Calculated properties

With G0W0@ωB97X-D3(BJ)//ωB97X-D3(BJ), we obtain for gaseous WF6(NMe3) (name: hexafluoro(trimethylamine)tungsten) (remark: not checked against measurements) a binding energy of the occupied level numbered 13 from the HOMO, degenerate sets counted once of 16.9 eV, a binding energy of the occupied level numbered 14 from the HOMO, degenerate sets counted once of 17.5 eV, a binding energy of the occupied level numbered 15 from the HOMO, degenerate sets counted once of 17.6 eV, a binding energy of the occupied level numbered 16 from the HOMO, degenerate sets counted once of 18.1 eV, a binding energy of the occupied level numbered 17 from the HOMO, degenerate sets counted once of 18.3 eV and a binding energy of the occupied level numbered 18 from the HOMO, degenerate sets counted once of 21.1 eV. Calculations on gaseous CHFBr (name: bromofluoromethyl radical) with G0W0@ωB97X-D3(BJ)//ωB97X-D3(BJ) (remark: not checked against measurements) yield a binding energy of the occupied level numbered 13 from the HOMO, degenerate sets counted once of 38.9 eV. Calculations on gaseous MoO2(Me-amd) (name: (N,N'-dimethylacetamidinato)dioxomolybdenum) with G0W0@ωB97X-D3(BJ)//ωB97X-D3(BJ) (remark: not checked against measurements) yield a binding energy of the occupied level numbered 13 from the HOMO, degenerate sets counted once of 14.6 eV, a binding energy of the occupied level numbered 14 from the HOMO, degenerate sets counted once of 14.9 eV, a binding energy of the occupied level numbered 15 from the HOMO, degenerate sets counted once of 15.3 eV, a binding energy of the occupied level numbered 16 from the HOMO, degenerate sets counted once of 15.6 eV, a binding energy of the occupied level numbered 17 from the HOMO, degenerate sets counted once of 16.6 eV and a binding energy of the occupied level numbered 18 from the HOMO, degenerate sets counted once of 17.2 eV. With G0W0@ωB97X-D3(BJ)//ωB97X-D3(BJ), we obtain for gaseous Hf(EtCp)(NMe2) (name: (dimethylamido)(ethylcyclopentadienyl)hafnium) (remark: not checked against measurements; spin-contaminated) a binding energy of the occupied level numbered 13 from the HOMO, degenerate sets counted once of 15.2 eV, a binding energy of the occupied level numbered 14 from the HOMO, degenerate sets counted once of 15.5 eV, a binding energy of the occupied level numbered 15 from the HOMO, degenerate sets counted once of 16.8 eV, a binding energy of the occupied level numbered 16 from the HOMO, degenerate sets counted once of 17.6 eV, a binding energy of the occupied level numbered 17 from the HOMO, degenerate sets counted once of 18.0 eV and a binding energy of the occupied level numbered 18 from the HOMO, degenerate sets counted once of 19.5 eV. With G0W0@ωB97X-D3(BJ)//ωB97X-D3(BJ), we obtain for gaseous HfCp(OMe)3 (name: (cyclopentadienyl)trimethoxohafnium) (remark: not checked against measurements) a binding energy of the occupied level numbered 13 from the HOMO, degenerate sets counted once of 21.5 eV, a binding energy of the occupied level numbered 14 from the HOMO, degenerate sets counted once of 22.7 eV, a binding energy of the occupied level numbered 15 from the HOMO, degenerate sets counted once of 27.1 eV and a binding energy of the occupied level numbered 16 from the HOMO, degenerate sets counted once of 29.6 eV. Calculations on gaseous B(CH2SiMe3)Cl2 (name: dichloro(trimethylsilylmethyl)borane) with G0W0@ωB97X-D3(BJ)//ωB97X-D3(BJ) (remark: not checked against measurements) yield a binding energy of the occupied level numbered 13 from the HOMO, degenerate sets counted once of 22.2 eV, a binding energy of the occupied level numbered 14 from the HOMO, degenerate sets counted once of 23.4 eV, a binding energy of the occupied level numbered 15 from the HOMO, degenerate sets counted once of 25.1 eV and a binding energy of the occupied level numbered 16 from the HOMO, degenerate sets counted once of 26.1 eV. Calculations on gaseous OsF5 (name: osmium pentafluoride) with G0W0@ωB97X-D3(BJ)//ωB97X-D3(BJ) (remark: not checked against measurements) yield a binding energy of the occupied level numbered 13 from the HOMO, degenerate sets counted once of 19.0 eV, a binding energy of the occupied level numbered 14 from the HOMO, degenerate sets counted once of 19.3 eV, a binding energy of the occupied level numbered 15 from the HOMO, degenerate sets counted once of 37.0 eV, a binding energy of the occupied level numbered 16 from the HOMO, degenerate sets counted once of 37.8 eV and a binding energy of the occupied level numbered 17 from the HOMO, degenerate sets counted once of 38.4 eV. With G0W0@ωB97X-D3(BJ)//ωB97X-D3(BJ), we obtain for gaseous SiCl3(NHtBu) (name: (tert-butylamino)trichlorosilane) a binding energy of the occupied level numbered 13 from the HOMO, degenerate sets counted once of 15.8 eV, a binding energy of the occupied level numbered 14 from the HOMO, degenerate sets counted once of 16.6 eV, a binding energy of the occupied level numbered 15 from the HOMO, degenerate sets counted once of 17.9 eV and a binding energy of the occupied level numbered 16 from the HOMO, degenerate sets counted once of 19.2 eV. Calculations on gaseous TiCp(NH2) (name: amido(cyclopentadienyl)titanium) with G0W0@ωB97X-D3(BJ)//ωB97X-D3(BJ) (remark: not checked against measurements) yield a binding energy of the occupied level numbered 13 from the HOMO, degenerate sets counted once of 22.5 eV, a binding energy of the occupied level numbered 14 from the HOMO, degenerate sets counted once of 24.8 eV and a binding energy of the occupied level numbered 15 from the HOMO, degenerate sets counted once of 26.9 eV. Calculations on gaseous Al(C5Me5)Me (name: methyl(pentamethylcyclopentadienyl)aluminium) with G0W0@ωB97X-D3(BJ)//ωB97X-D3(BJ) (remark: not checked against measurements) yield a binding energy of the occupied level numbered 13 from the HOMO, degenerate sets counted once of 14.0 eV, a binding energy of the occupied level numbered 14 from the HOMO, degenerate sets counted once of 14.7 eV, a binding energy of the occupied level numbered 15 from the HOMO, degenerate sets counted once of 14.7 eV, a binding energy of the occupied level numbered 16 from the HOMO, degenerate sets counted once of 15.4 eV, a binding energy of the occupied level numbered 17 from the HOMO, degenerate sets counted once of 15.5 eV and a binding energy of the occupied level numbered 18 from the HOMO, degenerate sets counted once of 17.0 eV. Calculations on gaseous Ir(OMe) (name: methoxoiridium) with G0W0@ωB97X-D3(BJ)//ωB97X-D3(BJ) (remark: not checked against measurements) yield a binding energy of the occupied level numbered 13 from the HOMO, degenerate sets counted once of 15.4 eV, a binding energy of the occupied level numbered 14 from the HOMO, degenerate sets counted once of 15.6 eV, a binding energy of the occupied level numbered 15 from the HOMO, degenerate sets counted once of 16.0 eV, a binding energy of the occupied level numbered 16 from the HOMO, degenerate sets counted once of 22.1 eV and a binding energy of the occupied level numbered 17 from the HOMO, degenerate sets counted once of 30.5 eV. Calculations on gaseous Ru(dmae)2 (name: bis(2-dimethylaminoethoxo)ruthenium) with G0W0@ωB97X-D3(BJ)//ωB97X-D3(BJ) (remark: not checked against measurements; a ground state's spin is unsure) yield a binding energy of the occupied level numbered 13 from the HOMO, degenerate sets counted once of 10.2 eV, a binding energy of the occupied level numbered 14 from the HOMO, degenerate sets counted once of 10.3 eV, a binding energy of the occupied level numbered 15 from the HOMO, degenerate sets counted once of 11.2 eV, a binding energy of the occupied level numbered 16 from the HOMO, degenerate sets counted once of 12.5 eV, a binding energy of the occupied level numbered 17 from the HOMO, degenerate sets counted once of 12.6 eV and a binding energy of the occupied level numbered 18 from the HOMO, degenerate sets counted once of 12.8 eV. Calculations on gaseous Mo(MeCp) (name: (methylcyclopentadienyl)molybdenum) with G0W0@ωB97X-D3(BJ)//ωB97X-D3(BJ) (remark: not checked against measurements) yield a binding energy of the occupied level numbered 13 from the HOMO, degenerate sets counted once of 13.5 eV, a binding energy of the occupied level numbered 14 from the HOMO, degenerate sets counted once of 14.4 eV, a binding energy of the occupied level numbered 15 from the HOMO, degenerate sets counted once of 14.4 eV, a binding energy of the occupied level numbered 16 from the HOMO, degenerate sets counted once of 16.5 eV, a binding energy of the occupied level numbered 17 from the HOMO, degenerate sets counted once of 17.4 eV and a binding energy of the occupied level numbered 18 from the HOMO, degenerate sets counted once of 17.8 eV. With G0W0@ωB97X-D3(BJ)//ωB97X-D3(BJ), we obtain for gaseous Zn(EtCp) (name: (ethylcyclopentadienyl)zinc) (remark: not checked against measurements) a binding energy of the occupied level numbered 13 from the HOMO, degenerate sets counted once of 16.5 eV, a binding energy of the occupied level numbered 14 from the HOMO, degenerate sets counted once of 17.0 eV, a binding energy of the occupied level numbered 15 from the HOMO, degenerate sets counted once of 17.6 eV, a binding energy of the occupied level numbered 16 from the HOMO, degenerate sets counted once of 17.9 eV, a binding energy of the occupied level numbered 17 from the HOMO, degenerate sets counted once of 20.4 eV and a binding energy of the occupied level numbered 18 from the HOMO, degenerate sets counted once of 22.2 eV. Calculations on gaseous Si(CH2SiMe3)Cl3 (name: trichloro(trimethylsilylmethyl)silane) with G0W0@ωB97X-D3(BJ)//ωB97X-D3(BJ) yield a binding energy of the occupied level numbered 13 from the HOMO, degenerate sets counted once of 16.0 eV and a binding energy of the occupied level numbered 14 from the HOMO, degenerate sets counted once of 17.4 eV. With G0W0@ωB97X-D3(BJ)//ωB97X-D3(BJ), we obtain for gaseous Cr(PF3)2 (name: bis(trifluorophosphine)chromium) (remark: not checked against measurements) a binding energy of the occupied level numbered 13 from the HOMO, degenerate sets counted once of 17.0 eV, a binding energy of the occupied level numbered 14 from the HOMO, degenerate sets counted once of 17.8 eV, a binding energy of the occupied level numbered 15 from the HOMO, degenerate sets counted once of 18.2 eV, a binding energy of the occupied level numbered 16 from the HOMO, degenerate sets counted once of 18.7 eV, a binding energy of the occupied level numbered 17 from the HOMO, degenerate sets counted once of 18.9 eV and a binding energy of the occupied level numbered 18 from the HOMO, degenerate sets counted once of 22.0 eV.